amorphous In-Zn oxide (In:Zn = 1:2), Zn atom (bonded to 4 O; to 5 O without the defect; 3.53 Å from the defect) at interstitial H (charge -1; as a hydroxyl; nearest metals Zn at 2.7 Å, In at 2.7 Å, Zn at 2.8 Å, Zn at 3.1 Å and Zn at 3.1 Å) by r2SCAN meta-GGA (remark: such values missed their lab check; a learned potential made the glass; it may ionize in a larger cell; metals trap two of the electrons, and in HSE06 such forms are almost never as stable as charge +1; includes a lasting rearrangement of the glass) => ⁶⁷Zn quadrupolar coupling constant C_Q -9.5 MHz, η$_{Q}$ 0.17
amorphous Ga-Zn oxide (Ga:Zn = 1:1), Zn atom (bonded to 4 O; to 5 O without the defect; 3.79 Å from the defect) at an O vacancy (charge +2; the missing O was bonded to 1 Ga and 2 Zn; nearest metals Zn at 1.9 Å, Ga at 2.4 Å, Zn at 2.4 Å, Ga at 2.7 Å and Zn at 2.8 Å) by r2SCAN meta-GGA (remark: such values missed their lab check; a learned potential made the glass) => ⁶⁷Zn quadrupolar coupling constant C_Q 38.0 MHz, η$_{Q}$ 0.64
non-crystalline In–Ga–Zn oxide with [In]:[Ga]:[Zn] = 5:1:3, Zn atom (bonded to 4 O; 3.39 Å from the defect) at an O vacancy holding one H (charge -1; as H on metal; the missing O was bonded to 1 In, 1 Ga and 1 Zn; nearest metals Zn at 1.5 Å, In at 2.1 Å, Ga at 2.5 Å, Zn at 3.3 Å and Zn at 3.4 Å) by HSE06 on r²SCAN geometries (remark: such values missed their lab check; a learned potential made the glass; it may ionize in a larger cell; metals trap two of the electrons, and in HSE06 such forms are almost never as stable as charge +1; the sign means little, as η is near 1) => ⁶⁷Zn quadrupolar coupling constant C_Q -21.4 MHz
amorphous In-Ga-Zn oxide (In:Ga:Zn = 2:1:3), Zn atom (bonded to 4 O; 2.50 Å from the defect) at interstitial H (charge +1; as a hydroxyl; nearest metals Zn at 2.5 Å, Zn at 2.5 Å, Zn at 2.6 Å, In at 2.7 Å and In at 3.2 Å) by LAK on r²SCAN geometries (remark: such values missed their lab check; a learned potential made the glass; includes a lasting rearrangement of the glass) => ⁶⁷Zn quadrupolar coupling constant C_Q 24.9 MHz
a-In-Zn-O (cation ratio In:Zn = 1:5), Zn atom (bonded to 4 O; 3.58 Å from the defect) at an O vacancy holding two H (charge +2; as one H on metal and a hydroxyl; the missing O was bonded to 2 In and 2 Zn; nearest metals Zn at 1.9 Å, Zn at 1.9 Å, In at 2.6 Å, In at 2.9 Å and Zn at 3.3 Å) by r2SCAN meta-GGA (remark: such values missed their lab check; a learned potential made the glass) => ⁶⁷Zn quadrupolar coupling constant C_Q 30.3 MHz, η$_{Q}$ 0.52
amorphous Ga-Zn oxide (Ga:Zn = 1:5), Zn atom (bonded to 3 O at 1.89 to 1.93 Å), defect-free, quenched sample 5 by HSE06 on r²SCAN geometries (remark: such values missed their lab check; a learned potential made the glass) => ⁶⁷Zn quadrupolar coupling constant C_Q 52.5 MHz
amorphous Ga-Zn oxide (Ga:Zn = 2:1), Zn atom (bonded to 4 O at 1.97 to 1.98 Å), defect-free, quenched sample 8 by HSE06 on r²SCAN geometries (remark: such values missed their lab check; a learned potential made the glass) => ⁶⁷Zn quadrupolar coupling constant C_Q -9.6 MHz
non-crystalline In–Ga–Zn oxide with [In]:[Ga]:[Zn] = 5:1:6, Zn atom (bonded to 4 O at 1.96 to 2.12 Å), defect-free, quenched sample 6 by r2SCAN meta-GGA (remark: such values missed their lab check; a learned potential made the glass) => ⁶⁷Zn quadrupolar coupling constant C_Q 17.0 MHz, η$_{Q}$ 0.21